Computed values

Si_C^{0} (site 1 of 3) in monoclinic Si5C3Ge2 [No. 8] (30 atoms per supercell) was studied in DFT-PBE, where its mean outward displacement of first-shell atoms from the defect site equals 0.301 Å and its largest displacement magnitude among host-lattice atoms equals 0.424 Å. Within DFT-PBEsol, V_Ge^{0} (site 3 of 9) in monoclinic SnGe9 [No. 8] (30 atoms per supercell) is found to have a mean outward displacement of first-shell atoms from the defect site of -0.452 Å and a largest displacement magnitude among host-lattice atoms of 0.530 Å. Within DFT-PBE, a neutral Ru-on-Ir antisite (site 1 of 2) in TiRuIr2O8 [Pmmm] (24-atom cell) is found to have a mean outward displacement of first-shell atoms from the defect site of -0.008 Å and a largest displacement magnitude among host-lattice atoms of 0.009 Å. P_Al^{0} in trigonal Ga2AlP3 [No. 156] (54 atoms per supercell) was studied in DFT-PBE, where its mean outward displacement of first-shell atoms from the defect site equals 0.036 Å and its largest displacement magnitude among host-lattice atoms equals 0.068 Å. V_O^{0} (site 1 of 8) in monoclinic LaScTa2O8 [No. 8] (24 atoms per supercell) was studied in DFT-PBE, where its mean outward displacement of first-shell atoms from the defect site equals -0.016 Å and its largest displacement magnitude among host-lattice atoms equals 0.770 Å. Within DFT-PBEsol, Ge_Sn^{0} in orthorhombic SnGeO4 [No. 65] (24 atoms per supercell) is found to have a mean outward displacement of first-shell atoms from the defect site of -0.103 Å and a largest displacement magnitude among host-lattice atoms of 0.133 Å. Within DFT-PBE, V_Zn^{0} (site 3 of 3) in rhombohedral MgZn3O4 [No. 160] (32 atoms per supercell) is found to have a mean outward displacement of first-shell atoms from the defect site of 0.170 Å and a largest displacement magnitude among host-lattice atoms of 0.178 Å. Within DFT-PBEsol, V_Sn^{0} (site 1 of 2) in orthorhombic TiSn3O8 [No. 65] (24 atoms per supercell) is found to have a mean outward displacement of first-shell atoms from the defect site of 0.168 Å and a largest displacement magnitude among host-lattice atoms of 0.537 Å. Si_Mg^{0} in monoclinic MgB2Si2 [No. 14] (30 atoms per supercell) was studied in DFT-r2SCAN, where its mean outward displacement of first-shell atoms from the defect site equals -0.086 Å and its largest displacement magnitude among host-lattice atoms equals 0.544 Å. V_Hf^{0} (site 2 of 2) in monoclinic Hf3ZrO8 [No. 10] (24 atoms per supercell) was studied in DFT-PBE (remark: doubtful: the cell, or its vacuum, may be too small for this result), where its mean outward displacement of first-shell atoms from the defect site equals 0.206 Å and its largest displacement magnitude among host-lattice atoms equals 0.494 Å. A neutral Mg vacancy in Mg2HgSeTe2 [I-4m2] (under +2.4% of biaxial strain in the (001) plane (on the ordered crystal's own axes), 30-atom cell) was studied in DFT-PBEsol, where its mean outward displacement of first-shell atoms from the defect site equals -0.151 Å and its largest displacement magnitude among host-lattice atoms equals 0.384 Å. V_W^{0} in hexagonal WSe2 [No. 194] (-3% biaxial strain in the (0001) plane, 24-atom supercell) was studied in PBE+D3(BJ), where its mean outward displacement of first-shell atoms from the defect site equals -0.091 Å and its largest displacement magnitude among host-lattice atoms equals 0.093 Å. Within DFT-PBEsol, V_S^{0} in rhombohedral CdHgSSe [No. 160] (28 atoms per supercell) is found to have a mean outward displacement of first-shell atoms from the defect site of -0.337 Å and a largest displacement magnitude among host-lattice atoms of 0.665 Å. Within DFT-r2SCAN, V_Sr^{0} (8-fold site) in orthorhombic Sr2SnS4 [No. 40] (28 atoms per supercell) is found to have a mean outward displacement of first-shell atoms from the defect site of 0.099 Å and a largest displacement magnitude among host-lattice atoms of 0.488 Å. Within DFT-PBE, Ga_Lu^{0} in rhombohedral LuFeGaO4 [No. 160] (28 atoms per supercell) is found to have a mean outward displacement of first-shell atoms from the defect site of -0.129 Å and a largest displacement magnitude among host-lattice atoms of 0.228 Å. Within DFT-r2SCAN, a neutral Si vacancy (site 5 of 5) in Pb2Ge5Si5 [P3m1] (36-atom cell) is found to have a mean outward displacement of first-shell atoms from the defect site of -0.431 Å and a largest displacement magnitude among host-lattice atoms of 0.487 Å. Within rVV10, V_Sn^{0} in monoclinic SnGe3Se3Te [No. 6] (32 atoms per supercell) is found to have a mean outward displacement of first-shell atoms from the defect site of -0.034 Å and a largest displacement magnitude among host-lattice atoms of 0.309 Å. Within DFT-PBEsol, a neutral Al vacancy in Co2FeAl [Fm-3m] (32-atom cell) is found to have a mean outward displacement of first-shell atoms from the defect site of -0.070 Å and a largest displacement magnitude among host-lattice atoms of 0.070 Å. Within DFT-PBEsol, V_N^{0} (next to 2 In and 4 Y) in tetragonal YScIn2N4 [No. 123] (32 atoms per supercell) is found to have a mean outward displacement of first-shell atoms from the defect site of 0.003 Å and a largest displacement magnitude among host-lattice atoms of 0.087 Å. Within DFT-PBEsol, V_O^{0} (site 4 of 6) in orthorhombic HfZrNb2O8 [No. 25] (24 atoms per supercell) is found to have a mean outward displacement of first-shell atoms from the defect site of -0.160 Å and a largest displacement magnitude among host-lattice atoms of 0.620 Å. Within DFT-PBEsol, V_F^{0} in cubic SrF2 (24 atoms per supercell) is found to have a mean outward displacement of first-shell atoms from the defect site of 0.021 Å and a largest displacement magnitude among host-lattice atoms of 0.021 Å. V_Ge^{0} in rhombohedral Ru4GeSi3 [No. 146] (32 atoms per supercell) was studied in DFT-PBEsol, where its mean outward displacement of first-shell atoms from the defect site equals -0.064 Å and its largest displacement magnitude among host-lattice atoms equals 0.130 Å. Within DFT-PBEsol, Sn_Ge^{0} in hexagonal SnGe [No. 186] (36 atoms per supercell) is found to have a mean outward displacement of first-shell atoms from the defect site of 0.123 Å and a largest displacement magnitude among host-lattice atoms of 0.131 Å. V_W^{0} in monoclinic TaW2Si6 [No. 12] (27 atoms per supercell) was studied in DFT-r2SCAN, where its mean outward displacement of first-shell atoms from the defect site equals -0.062 Å and its largest displacement magnitude among host-lattice atoms equals 0.109 Å.